| Compound | Symmetry | Method | Result |
|---|---|---|---|
| La2Re2O7 | Fd-3m | DFT (r2SCAN) | formation energy -2.57 eV per atom |
| Ni3O4 | C2/m | r²SCAN+U | formation energy -1.01 eV per atom |
| Co6Pd3Se8 | R-3m | DFT (r2SCAN) | shear modulus 23 GPa; Young's modulus 62 GPa |
| CaB2TeO6 | P-31c | DFT (r2SCAN) | volume 11.8 Å³ per atom |
| CaIrO3-type NaNiF3 | - | DFT (r2SCAN) | largest altermagnetic splitting 0.01 eV; mean altermagnetic splitting 0.002 eV; lead of the best altermagnetic order over the best other 0.0 meV per magnetic atom |
| SrMn3O4 | P63mc | r²SCAN+U | shear modulus 18 GPa; Young's modulus 50 GPa |
| C14 Laves phase TaFe2(20-21) surface | - | DFT (r2SCAN) | surface energy 2.91 J/m² |
| Ni2HfO5 | R32 | r²SCAN+U | shear modulus 21 GPa; Young's modulus 59 GPa |